The reaction Hf(OtBu)4 → C16H35HfO4* + H* (by C-H scission; Hf(OtBu)4 = tetrakis(tert-butoxo)hafnium) at a full inhibitor layer of ethanol (bound by EtOH → C2H5O* + ½ H2; 6.7 per nm²), less one molecule per cell, on W (110), bare (1.48 nm² cell) was studied in r²SCAN+rVV10 (remark: an unconfirmed saddle; the inhibitors move aside, over an unknown barrier; the reference layer relaxed to a lower form), where its Bader charge of the reacting W atom at the transition state equals 0.26 e, its Bader charge of the reacting C atom at the transition state equals -0.24 e and its Bader charge of the reacting H atom at the transition state equals -0.15 e.